First-principles data

Crystal, Symmetry, System, Theory, Result
CdZn3S3Te, Cm, -, Stillinger-Weber (force field), G_Hill 31.68 GPa; aggregate Young's modulus Y (VRH) 84.10 GPa; Poisson's ratio (Hill) 0.328; polycrystalline longitudinal sound velocity 5.083 km s⁻¹; polycrystalline shear wave velocity 2.574 km s⁻¹; Debye temperature from elastic constants 301.6 K
Ti5Zn2Ga5, C2/m, "neutral zinc vacancy (V_Zn), 36-atom cell", r2SCAN+SOC, density of states within about 0.4 eV of the Fermi energy 0.603 states/eV per atom